Calculated properties

PET-MAD-S 1.6 (machine-learned potential) gives the calcium silver gold phosphide Ca2Ag3Au5P4 (space group Pm, #6) an atomic volume of 19.1 Å^3/atom.

r2SCAN gives S incorporated on the As sublattice (site 6 of 8) in ordered In0.25Al0.75BAs2 (space group Cm, #8) (1 in every 24 substituted) a density of electronic states g(E) within roughly 0.4 eV on either side of the Fermi level of 0.104 states/eV per atom.

r2SCAN+D3(BJ) gives a sheet of TaPt2S3Se3 (space group Cm) (1 layer) an average nearest-neighbour interatomic distance of 2.412 Å, a thickness t measured between outermost atomic centres of 3.099 Å, a unit cell dimension a of 3.537 Å and a cell length b of 18.23 Å.

PBEsol gives the platinum nickel silicide Pt2Ni12Si7 (space group P-6, #174) a density of electronic states g(E) within roughly 0.4 eV on either side of the Fermi level of 0.453 states/eV per atom, an arithmetic mean of the Voigt and Reuss shear moduli of 68.83 GPa, a polycrystalline Young's modulus (Hill) of 187.1 GPa, a c11 of 346.3 GPa, a c12 of 188.7 GPa and a c13 of 194.1 GPa.

SG4 gives the (110) face of Nb-Ru-Ni compound Nb4Ru5Ni (space group C2/m, #12) (d_slab = 8.0 Å) (remark: doubtful: it includes the strain energy of another functional's geometry) an E_surf of 3.01 J/m2.

HSE06 gives the Hf-Zr-Fe-Sn compound Hf5ZrFeSn2 (space group Amm2, #38) a density of electronic states g(E) within roughly 0.4 eV on either side of the Fermi level of 0.589 states/eV per atom and a Zr6FeSn2–Hf6FeSn2 mixing energy (P-62m endmembers as reference) of 9.966 meV per atom.

r2SCAN predicts that Cs2TeCl4Br2(100) (space group I4/mmm, #139) (d_slab = 11.3 Å) has an EA of 3.86 eV.

r2SCAN predicts that the (100) face of Fe-Pt-Ni compound Fe2PtNi (space group I-4m2, #119) (d_slab = 7.3 Å) has a density of electronic states g(E) within roughly 0.2 eV on either side of the Fermi level of 0.687 states/eV per atom, an electron spin polarization in an energy window around E_F of -60.66 % and a largest local spin magnetic moment μ_spin of 3.217 μ_B.

HSEsol predicts that Y3AlN (space group Pm-3m) has a density of electronic states g(E) within roughly 0.4 eV on either side of the Fermi level of 0.334 states/eV per atom.

HSE06 gives RbHgF2Br(110) (space group P21/m, #11) (d_slab = 7.8 Å) a computed bandgap energy of 4.01 eV.

r2SCAN predicts that Ir incorporated on the Cu sublattice in roquesite (CuInS2) (1 in every 8 substituted) (remark: doubtful: the moment doesn't fit the electron count, so bands are partly filled on this k-mesh) has a net magnetic moment of the simulation cell (spin only) of 1.111 μ_B and a largest local spin magnetic moment μ_spin of 0.541 μ_B.

MS2 gives In incorporated on the Si sublattice in ordered Si0.5Ge0.5 (space group Pmma, #51) (1 in every 16 substituted) a computed max. energy gap near E_F of 0.549 eV and a computed highest occupied to lowest unoccupied eigenvalue gap of 0.000 eV. Measurements on Si0.5Ge0.5 (alloy, amorphous) find an optical gap of 1.43 eV (film, hydrogenated a-Si,Ge:H, about 50 at.% Ge, magnetron sputtered, Tauc plot).

HSE03 gives the (10-10) surface of Sr6RhSb2 (space group P-62m) (22.5 Å film) a computed bandgap energy of 0.00 eV.

PBEsol gives Zn3STe2 (space group Imm2, #44) (remark: without LO-TO splitting) a maximum zone-center phonon frequency (no LO-TO splitting) of 302 cm^-1.

MACE-MPA-0 (machine-learned potential) gives a neutral vacant vanadium site (next to 3 Cr, 7 Mn and 4 V) in V-Cr-Mn compound V4Cr2Mn3 (space group P-3m1, #164) (36-atom supercell, elemental reference states) an E_form of 2.94 eV.

r2SCAN gives the (110) face of Ba-Zn compound BaZn (space group Pm-3m, #221) (d_slab = 11.3 Å) an E_surf of 0.49 J/m2.

r2SCAN predicts that the (110) face of Ru-Cu-Al compound Ru4CuAl5 (space group P4/mmm, #123) (d_slab = 8.5 Å) has an E_surf of 2.21 J/m2.

HSE06 gives the (110) surface of VMo4Ir5 (space group P4/mmm) (7.7 Å film) a computed bandgap energy of 0.00 eV.

r2SCAN predicts that a neutral vacant Mg site (site 2 of 5) in Ca-Mg-Hf compound CaMg14Hf (space group P4/mmm, #123) (32-atom supercell, elemental reference states) has an E_form of 0.91 eV.

PBEsol gives a neutral vacant Ag site (site 2 of 4) in Ag-Al compound AgAl (space group I4mm, #107) (24-site supercell) a density of electronic states g(E) within roughly 0.4 eV on either side of the Fermi level of 0.362 states/eV per atom.

BEEF-vdW predicts that ordered CaHf1.5Zr0.5Ir2 (space group C222, #21) has a formation energy per atom of -0.73 eV atom⁻¹.

LDA gives a neutral Se-on-S antisite defect (site 2 of 3) in ordered W0.5Mo0.5S1.5Se0.5 (space group Cm, #8) (36-atom supercell, elemental reference states) (remark: doubtful: it includes the strain energy of another functional's geometry) an E_form of 0.81 eV.

DD-RSH-CAM gives the rubidium calcium magnesium antimonide Rb2CaMgSb2 (space group P-4m2, #115) a computed max. energy gap near E_F of 2.074 eV and a computed highest occupied to lowest unoccupied eigenvalue gap of 2.074 eV.

v2-sregTM gives the (100) face of Mg-La compound MgLa2 (space group Cmcm, #63) (d_slab = 5.7 Å) a density of electronic states g(E) within roughly 0.2 eV on either side of the Fermi level of 1.511 states/eV per atom.

HSE06 predicts that a neutral vacant N site (next to 1 Al and 3 In) in scandium indium aluminum nitride ScIn4AlN6 (space group C2, #5) (36-site supercell) has a computed max. energy gap near E_F of 1.955 eV and a computed highest occupied to lowest unoccupied eigenvalue gap of 0.000 eV.

r2SCAN+D4 predicts that the (100) face of barium gallium aluminum telluride BaGaAlTe4 (space group P4/nbm, #125) (d_slab = 4.2 Å) has a computed bandgap energy of 2.15 eV.

PBEsol+D3 predicts that ordered K3Zn0.5Cd0.5H5 (space group I-42m, #121) has a formation energy per atom of -0.34 eV atom⁻¹.

HSE06 gives a neutral vacant Se site in ordered CdSe0.25Te0.75 (space group P-4m2, #115) (32-site supercell) a computed max. energy gap near E_F of 1.704 eV and a computed highest occupied to lowest unoccupied eigenvalue gap of 1.704 eV.

r2SCAN predicts that I substituting for Te (next to 2 Bi, 3 In and 1 Sb) in In2BiSbTe4 (space group P2/m) (1 in 16) (remark: doubtful: the cells may differ in a second way, such as a distortion that only some of them made, so their differences needn't come from the stated change) has a unit cell dimension a of 7.911 Å, a cell length b of 4.592 Å, a c of 7.825 Å, a mean distance between the dopant and its 6 nearest neighbours of 3.369 Å and an atomic volume change ΔΩ/Ω_0 of 1.360 %.

HISS+SOC predicts that RuPS(100) (space group P21/c, #14) (d_slab = 5.3 Å) has an ionization potential (IP) of 5.50 eV.

r2SCAN gives La incorporated on the Y sublattice in magnesium yttrium copper silicide Mg3Y3CuSi2 (space group P-62m, #189) (1 in every 9 substituted) an energy of substitution of 0.33 eV.

HSE06 predicts that the (100) surface of YRhNiB2C (space group I-4m2) (5.4 Å film) (remark: doubtful: it includes the strain energy of another functional's geometry) has an E_surf of 2.34 J/m2.